DFT results

formula & space group & system & method & remark & result & experiment \\
\hline
C₂CaO₆Zn & R-3, no. 148 & Ga at the C position (GaC), 1 out of 8 & MACE-MPA-0 (machine-learned potential) & - & substitutional energy 1.82 eV & - \\
PtNiSi & F-43m & (110) surface, 9.7 Å film & GGA-PBEsol & - & WF 5.13 eV & - \\
(010) MoW surface & Cmmm, no. 65 & slab thickness = 13.5 Å & PW91 & doubtful: it includes the strain energy of another functional's geometry & γ_surf 2.92 J/m² & - \\
W2S3Se & C2/m & sheet, 1 layer & PBE+D3(BJ) & - & mean NN distance 2.429 Å; vertical distance between the top and bottom atoms 3.312 Å; cell parameter a 3.190 Å; lattice parameter b 5.520 Å & - \\
AlB2N2P & Imm2 & - & MACE-MPA-0 (machine-learned potential) & - & G_VRH 74.67 GPa; Hill Young's modulus EH 193.9 GPa; isotropic Poisson ratio (VRH) 0.298; longitudinal wave velocity of the polycrystalline aggregate 9.008 km s⁻¹; vt (polycrystal) 4.829 km s⁻¹; θD from elastic constants 763.5 K & - \\
SSeZr & P3m1, no. 156 & two-dimensional (2D) nanosheet, 3L & HSE06@PBE & doubtful & electron affinity χ 4.92 eV & - \\
(010) MoTi surface & Cmmm, no. 65 & slab thickness = 11.6 Å & GGA-PBEsol & - & WF 4.70 eV & - \\
Mg3O2Se & P-3m1 & (11-20) surface, 8.3 Å film & GGA-PBE & - & electron affinity χ 4.04 eV & - \\
antimony arsenide & - & (11-20) thin film, thickness: approx. 10 Å & GGA-PBE & - & WF 4.54 eV & - \\
hexagonal Ni₃Sn & - & neutral vacancy on the Ni sublattice (VNi), 24-atom host supercell & GGA-PBEsol & - & density of states N(E) averaged over approximately EF ± 0.4 eV 0.772 states/eV per atom & - \\
(10-10) C₂HfTi surface & R-3m, no. 166 & slab thickness = 3.6 Å & LDA & doubtful: it includes the strain energy of another functional's geometry & γ_surf 3.43 J/m² & - \\
L10 PdPt & P4/mmm & (110) surface, 5.8 Å film & rev-vdW-DF2 & doubtful: it includes the strain energy of another functional's geometry & γ_surf 2.11 J/m² & - \\
(101) L10 AgAu surface & P4/mmm, no. 123 & slab thickness = 9.6 Å & RPBE & - & γ_surf 0.78 J/m² & - \\
(11-20) CHfNZr surface & R3m, no. 160 & slab thickness = 9.7 Å & GGA-PBEsol & - & γ_surf 3.40 J/m² & - \\
Co₂Sb₂TiZr & P-4m2, no. 115 & - & r²SCAN & - & V/N 17.7 A^3/atom & - \\
platinum disulfide & Pa-3, no. 205 & - & r²SCAN & - & formation energy -0.18 eV atom⁻¹ & PtS2 (P-3m1): formation enthalpy -26 kcal/mol, or -0.376 eV/atom (298 K) \\